Computed values

1. GeSi6 in Cm: AM05 computed width of the largest electronic gap close to EF 0.457 eV, computed energy gap between occupied and unoccupied states 0.457 eV
2. AlBN2 in P3m1, C dopant on a N site (next to 1 Al and 3 B), -1% equibiaxial strain parallel to (0001), C doping level 25%: DFT-r2SCAN computed width of the largest electronic gap close to EF 2.088 eV, computed energy gap between occupied and unoccupied states 0.000 eV
3. Ge7S2SeTe4 in Cm: PBE0@PBE computed width of the largest electronic gap close to EF 1.309 eV, computed energy gap between occupied and unoccupied states 1.309 eV
4. β-HGaO2 in Pmn21, Mg substituting for Ga, 1 in 8: rSCAN computed width of the largest electronic gap close to EF 3.982 eV, computed energy gap between occupied and unoccupied states 0.000 eV; vs measured: HGaO2 (α, Pnma): optical gap = 5.27 eV (direct allowed transition, sol-gel dip-coated film on quartz, UV-VIS absorption)
5. Mg2TeSe in P-4m2: DFT-HSE06 computed width of the largest electronic gap close to EF 2.812 eV, computed energy gap between occupied and unoccupied states 2.812 eV
6. MgZnO2 in P3m1, Al dopant on a Zn site (site 2 of 2), 1/8 substitution: DFT-r2SCAN computed width of the largest electronic gap close to EF 2.010 eV, computed energy gap between occupied and unoccupied states 0.000 eV; vs measured: Mg0.5Zn0.5O (alloy): band gap = 4.5 eV (film, metastable solid solution)
7. InGaPAs in R3m, neutral native Ga interstitial, (0001) biaxial strain ε = +1.5% (indexed on the ordered crystal's axes), 28 atoms per cell: DFT (LDA) computed width of the largest electronic gap close to EF 0.347 eV, computed energy gap between occupied and unoccupied states 0.000 eV
8. AlGaN2 in P-4m2: DFT-PBEsol computed width of the largest electronic gap close to EF 2.684 eV, computed energy gap between occupied and unoccupied states 2.684 eV